ordered AlAs₀.₈Sb₀.₂ (space group I-4, No. 82) by DFT-HSE06 -> calculated direct band gap 2.413 eV, Hill shear modulus 41.79 GPa, Young's modulus E in the Hill approximation 105.0 GPa, single-crystal elastic constant C11 119.2 GPa, single-crystal elastic constant C12 43.53 GPa, single-crystal elastic constant C13 52.40 GPa
Ca₂Ti₂SnO₈ (space group C2/m, No. 12), under uniaxial strain of +3% in the [001] direction, other dimensions fixed by DFT-HSE06 (remark: doubtful: two programs disagree under PBEsol) -> energy relative to the unstrained structure 9.435 meV/atom